Computed values

crystal  space group  case  method  theoretical largest energy gap near the Fermi level [eV]  theoretical highest occupied to lowest unoccupied eigenvalue gap [eV]
ordered Zn$_{0.75}$Cd$_{0.25}$Cl$_{2}$  R$\bar{3}$m  point defect $\mathrm{Cd_{Zn}}$[0], 24-atom cell  HSE06@PBE  5.251  5.251